Calculated properties

| formula | symmetry | method | formation energy [eV/atom] |
|---|---|---|---|
| ScTiCu4Al2 | P4/mmm | GGA-PBEsol | -0.4 |